First-principles data

WSI4 (I4) was studied in r2SCAN+rVV10, where its volume equals 36.5 Å³/atom. Within r2SCAN meta-GGA, the Y-Au compound YAu8 (I4/mmm, No. 139) is found to have a volume of 18.6 Å³/atom. Within r2SCAN meta-GGA, titanium ruthenium antimonide (Ti2Ru3Sb2) (R3m, No. 160) is found to have a volume of 16.8 Å³/atom. Na3AsSe4 (I-43m, No. 217) was studied in r2SCAN+rVV10, where its volume equals 24.3 Å³/atom.